Simulation summary

CaSc3Pd4 (space group R-3m) | DFT-r2SCAN | shortest Sc–Pd bond length: 2.71 Å | shortest Ca–Pd bond length: 2.98 Å
Nb10Mo (space group C2/m) | DFT-r2SCAN | shortest Nb–Mo bond length: 2.76 Å | NN Nb–Nb separation: 2.77 Å
MgNbIrCu (space group F-43m) | DFT-r2SCAN | shortest Mg–Cu bond length: 2.70 Å | shortest Mg–Ir bond length: 2.70 Å | shortest Nb–Ir bond length: 2.70 Å
AuSn3 (space group I4/mmm) | DFT-r2SCAN | shortest Au–Sn bond length: 2.70 Å
Fe5B2 (space group Cmmm) | DFT-r2SCAN | NN B–B separation: 1.76 Å | shortest Fe–B bond length: 2.14 Å | NN Fe–Fe separation: 2.48 Å
Sn2SiSe4 (space group Cm) | r²SCAN+rVV10 | shortest Si–Se bond length: 2.25 Å | shortest Sn–Se bond length: 2.81 Å
LaMgRhIn3 (space group Pmma) | DFT-r2SCAN | shortest Mg–Rh bond length: 2.60 Å | shortest Rh–In bond length: 2.81 Å | shortest La–Rh bond length: 2.96 Å
Ce5SmN6 (space group C2/m) | DFT-r2SCAN | shortest Ce–N bond length: 2.52 Å | shortest Sm–N bond length: 2.55 Å
HfTaW4 (space group F-43m) | DFT-r2SCAN | NN W–W separation: 2.66 Å | shortest Hf–W bond length: 3.12 Å | shortest Ta–W bond length: 3.12 Å
Zr6AuIn (space group Pm-3) | DFT-r2SCAN | NN Zr–Zr separation: 2.73 Å | shortest Zr–Au bond length: 3.10 Å | shortest Zr–In bond length: 3.12 Å
Mg14FeSb (space group P-6m2) | DFT-r2SCAN | shortest Mg–Fe bond length: 3.04 Å | NN Mg–Mg separation: 3.06 Å | shortest Mg–Sb bond length: 3.14 Å
TiTaCr (space group Amm2) | DFT-r2SCAN | NN Cr–Cr separation: 2.44 Å | shortest Ti–Cr bond length: 2.45 Å | shortest Ta–Cr bond length: 2.88 Å
RbTl2PaF8 (space group I-4m2) | DFT-r2SCAN | shortest Pa–F bond length: 2.22 Å | shortest Rb–F bond length: 2.83 Å | shortest Tl–F bond length: 2.83 Å
Cs2NaPu3O12 (space group R-3m) | r²SCAN+U | shortest Pu–O bond length: 1.80 Å | shortest Na–O bond length: 2.32 Å | shortest Cs–O bond length: 3.36 Å
K2CaMgF6 (space group P4/mmm) | DFT-r2SCAN | shortest Mg–F bond length: 1.96 Å | shortest Ca–F bond length: 2.13 Å | shortest K–F bond length: 2.95 Å
Rb5IBr4 (space group Immm) | r²SCAN+rVV10 | shortest Rb–Br bond length: 3.41 Å | shortest Rb–I bond length: 3.48 Å
BaMg2IrGe (space group P4/mmm) | DFT-r2SCAN | shortest Ir–Ge bond length: 2.38 Å | shortest Mg–Ir bond length: 2.54 Å | shortest Ba–Mg bond length: 3.49 Å
CuAs2O6 (space group C2/m) | r²SCAN+U | shortest As–O bond length: 1.82 Å | shortest Cu–O bond length: 1.97 Å
K5NbO4Cl2 (space group Amm2) | DFT-r2SCAN | shortest Nb–O bond length: 1.86 Å | shortest K–O bond length: 2.67 Å | shortest K–Cl bond length: 3.00 Å
MgFeRhO4 (space group P4_122) | r²SCAN+U | shortest Fe–O bond length: 1.90 Å | shortest Rh–O bond length: 2.03 Å | shortest Mg–O bond length: 2.06 Å
Heusler Ru2VSi | DFT-r2SCAN | shortest Ru–Si bond length: 2.55 Å | shortest Ru–V bond length: 2.55 Å
Ba2SrPt7B2 (space group R-3m) | DFT-r2SCAN | shortest Pt–B bond length: 2.17 Å | NN Pt–Pt separation: 2.78 Å | shortest Sr–Pt bond length: 3.19 Å | shortest Ba–Pt bond length: 3.30 Å
ZnMn4Se8 (space group F-43m) | DFT-r2SCAN | shortest Zn–Se bond length: 2.43 Å | shortest Mn–Se bond length: 2.50 Å
Ag3Pd3GaO8 (space group C2/m) | DFT-r2SCAN | shortest Ga–O bond length: 1.97 Å | shortest Pd–O bond length: 1.99 Å | shortest Ag–O bond length: 2.07 Å
KAcTe2 (space group R-3m) | r²SCAN+rVV10 | shortest Ac–Te bond length: 3.34 Å | shortest K–Te bond length: 3.55 Å
AgHg2AlS4 (space group I-42m) | DFT-r2SCAN | shortest Al–S bond length: 2.26 Å | shortest Hg–S bond length: 2.56 Å | shortest Ag–S bond length: 2.57 Å
Tb2PtAl6Si4 (space group R-3m) | DFT-r2SCAN | shortest Al–Si bond length: 2.49 Å | shortest Pt–Al bond length: 2.52 Å | shortest Tb–Si bond length: 2.94 Å
YMnGaO5 (space group Pbam) | r²SCAN+U | shortest Ga–O bond length: 1.87 Å | shortest Mn–O bond length: 1.88 Å | shortest Y–O bond length: 2.32 Å
KTl2In3F12 (space group R-3m) | DFT-r2SCAN | shortest In–F bond length: 2.02 Å | shortest Tl–F bond length: 2.54 Å | shortest K–F bond length: 2.86 Å
PbAm3I8 (space group P3m1) | r²SCAN+rVV10 | shortest Am–I bond length: 3.22 Å | shortest Pb–I bond length: 3.24 Å
Ca3AuIn3Ge2 (space group P-62m) | DFT-r2SCAN | shortest In–Ge bond length: 2.83 Å | shortest Au–In bond length: 2.90 Å | shortest Ca–Au bond length: 3.08 Å
C7H13O8N (space group P1) | r²SCAN+rVV10 | shortest H–O bond length: 0.97 Å | shortest H–N bond length: 1.03 Å | shortest C–H bond length: 1.08 Å | shortest C–O bond length: 1.22 Å